Computed values

formula & symmetry & functional & V/N [Å^3/atom] \\
\hline
MoCrB & Fmmm & PBEsol & 11 \\